Calculated properties

## dehydrated a-SiO₂ (strained, exposed Si sites, 1.4 free OH nm⁻²), C atom (bonded to H, O and 2 C) of intact adsorbed iPrOH, θ = 0.69 nm⁻²
r2SCAN ΔSCF on r2SCAN+rVV10 geometries results
remark: not checked against measurements; one small patch, and a learned potential made the glass; the surface is metastable, as it has a lower form; at best metastable, as a reacted form is lower
core-level C 1s binding-energy shift (relative to C bonded to H, O and 2 C in gaseous iPrOH): 1.37 eV
initial-state part of the C 1s shift (relative to C bonded to H, O and 2 C in gaseous iPrOH): 2.18 eV
final-state (screening) part of the C 1s shift (relative to C bonded to H, O and 2 C in gaseous iPrOH): -0.81 eV